We ran SevenNet-l3i5 (machine-learned potential) on ZrVCN (space group #166) and found that its lowest q = 0 optical phonon frequency ν_opt (minus sign if imaginary) is 95.28 cm-1.
When HfSi4C5 (space group #8) is calculated with DFT (PBEsol), the electronic DOS in a window of about ±0.2 eV centered on the Fermi energy is 0.259 states/eV per atom.
When L12 InAg3 (+5.4% shear strain between [110] and [001]) is calculated with WC (remark: doubtful), the strain energy per atom is 3.991 meV/atom.
We ran DFT (PBEsol) on Ba3O2Te (space group #164) (remark: doubtful) and found that its mean electronic dielectric constant ε∞ is 6.497 and its static refractive index n(0) averaged over directions is 2.549.
We ran DFT (PBEsol) on Ga2NP (space group P3m1) (-1.2% biaxial strain in the (10-10) plane) and found that its unit-cell parameter c is 5.772 Å, its density is 5.003 g cm⁻³, its mean nearest-neighbor separation is 2.051 Å, its distance from gallium to the closest atom in its first coordination shell is 1.944 Å, its longest Ga bond length in the first coordination shell is 2.332 Å and its ε⊥ (normal to the (10-10) plane) is 1.000 %.
We ran r2SCAN+rVV10 on Zn3AsBrCl2 (space group #6) (remark: doubtful: it includes the strain energy of another functional's geometry) and found that its ΔH_mix relative to Zn3AsCl3 (Pm) and Zn3AsBr3 (Pm) is 1.508 meV/atom.
We ran hybrid DFT (HSE06) on fct PtFe (+3% uniaxial strain along [100], other dimensions held) (remark: without LO-TO splitting) and found that its highest phonon wavenumber at q = 0 (without LO–TO splitting) is 219 cm-1.
We ran DFT (PBEsol) on NaAgSe (space group P63/mmc) and found that its G_Hill is 13.74 GPa, its isotropic Young's modulus in the Voigt–Reuss–Hill (VRH) scheme is 36.60 GPa, its elastic stiffness constant C11 is 97.52 GPa, its elastic stiffness constant C12 is 68.35 GPa, its elastic stiffness constant C13 is 20.28 GPa and its elastic stiffness constant C33 is 24.22 GPa.
We ran DFT (PBEsol) on SnAlNaTe3Se (space group #1) and found that its total (electronic + ionic) dielectric constant is 10.6.
When RuNbHfN3 (space group #149) is calculated with DFT (PBEsol) (remark: without LO-TO splitting), the highest phonon wavenumber at q = 0 (without LO–TO splitting) is 623 cm-1.
When CsRb2Na3P2 (space group R-3m) is calculated with MACE-MPA-0 (machine-learned potential), the elastic stiffness constant C44 is 5.97 GPa, the VRH Poisson's ratio is 0.281, the longitudinal sound velocity vl (polycrystalline) is 2.821 km s⁻¹, the polycrystalline transverse sound velocity is 1.558 km s⁻¹ and the Debye temperature from elastic wave velocities is 154.8 K.
When VMg3O4 (space group #13) (-2.4% biaxial strain in the (100) plane) is calculated with hybrid DFT (HSE06) (remark: doubtful: two programs disagree under PBEsol), the strain energy per atom is 13.44 meV/atom.
We ran EAM (force field) on PtCu (space group Pm-3m) and found that its cell volume per atom is 12.5 Å³/atom.
We ran DD-PBE0 on F (space group #87) (at 2 GPa) and found that its calculated electronic band gap is 11.88 eV.
When Zr2N (space group #162) (on the lattice of Zr2O) is calculated with DFT (r2SCAN), the electronic DOS in a window of about ±0.2 eV centered on the Fermi energy is 0.800 states/eV per atom.
We ran SevenNet-0 (machine-learned potential) on SnLu2CaO6 (space group #146) and found that its cell volume per atom is 13.7 Å³/atom.
When SnInAs (space group #216) is calculated with DFT (r2SCAN), the formation energy from the elements is 0.25 eV per atom.
When ScCdSe2 (space group #123) is calculated with DFT (PBEsol), the K0 is 76 GPa.
When Fe5Ni3 (space group R32) is calculated with DFT (PBEsol), the lowest q = 0 optical phonon frequency ν_opt (minus sign if imaginary) is 104.4 cm-1.
When GaRe5 (space group #65) (-1.5% biaxial strain in the (100) plane) is calculated with LAK, the electronic DOS in a window of about ±0.2 eV centered on the Fermi energy is 0.812 states/eV per atom.
When Ag4SrBaGe2Si2 (space group #38) (+4.5% biaxial strain in the (001) plane, other dimensions held) is calculated with hybrid DFT (HSE06), the calculated electronic band gap is 0.00 eV.
When TiWNi2Zn2 (space group P-3m1) is calculated with DFT (PBEsol), the lowest q = 0 optical phonon frequency ν_opt (minus sign if imaginary) is 93.80 cm-1, the basal-plane ρe-ph at 300 K is 37.21 micro-ohm cm, the c-axis resistivity due to electron-phonon scattering at 300 K is 17.43 micro-ohm cm, the electron-phonon interaction constant lambda is 0.297 and the electron mean free path at 300 K is 5.942 nm.
When CoRu2Hf3 (space group #123) is calculated with PET-OMat-S (machine-learned potential), the elastic stiffness constant C44 is 69.00 GPa, the VRH Poisson's ratio is 0.302, the longitudinal sound velocity vl (polycrystalline) is 4.624 km s⁻¹, the polycrystalline transverse sound velocity is 2.460 km s⁻¹ and the Debye temperature from elastic wave velocities is 320.6 K.
We ran DFT (PBEsol) on AuHgPd2Sc2 (space group #38) (remark: without LO-TO splitting) and found that its highest phonon wavenumber at q = 0 (without LO–TO splitting) is 246 cm-1.
We ran DFT (r2SCAN) on BeCd3S4 (space group I-42m) and found that its density is 4.466 g cm⁻³, its mean nearest-neighbor separation is 2.288 Å, its unit-cell edge length a is 5.633 Å, its unit-cell parameter c is 11.12 Å and its average S-site bond length (first coordination sphere) is 2.135 Å.
We ran PET-OMAD-S (machine-learned potential) on ZnTi3 (space group #223) and found that its K0 is 114 GPa.
We ran WC on Sc4PSe3 (space group #221) (-1% biaxial strain in the (111) plane) and found that its strain energy per atom is 1.825 meV/atom and its average in-plane stress (tensile positive) is -1.438 GPa.
When PbB2SiO6 (space group #148) is calculated with DFT (LDA), the calculated minimum direct band gap is 4.570 eV.
When Zn4PbTe5 (space group #44) is calculated with mBJ, the calculated electronic band gap is 1.76 eV.
We ran vdW-DF3-opt1 on As4Se3 (space group #166) (at 3 GPa) (remark: without LO-TO splitting) and found that its highest phonon wavenumber at q = 0 (without LO–TO splitting) is 263 cm-1.
We ran DFT (PBEsol) on Ga2CuPd4Sc (space group #123) and found that its cell volume per atom is 14.5 Å³/atom.
We ran HSE06+D3 on SiSSe (space group C2/m) and found that its distance from silicon to the closest atom in its first coordination shell is 2.130 Å and its longest Si bond length in the first coordination shell is 2.270 Å.